| formula | space group | system | method | Os quadrupole interaction eQV_zz [mm/s] | EFG V$_{zz}$ (Os) [×10²¹ V/m²] | Os quadrupolar asymmetry parameter η$_Q$ |
|---|---|---|---|---|---|---|
| K$_3$Cd$_2$OsO$_6$ | No. 12 | osmium-189 Mössbauer spectra | DFT (r2SCAN) | 3.02 | 4.25 | 0.26 |
| Os$_2$OCl$_8$ | No. 12 | osmium-189 Mössbauer spectra | r2SCAN+rVV10 | 12.35 | 17.3 | 0.88 |
| RbOsOCl4 | C2/m | 189Os Mössbauer spectrum | r2SCAN+rVV10 | -26.93 | -37.8 | 0.22 |
| Ag₃OsI₂F₆ | #12 | Mössbauer hyperfine parameters of 189Os | DFT (r2SCAN) | 2.75 | 3.86 | 0.32 |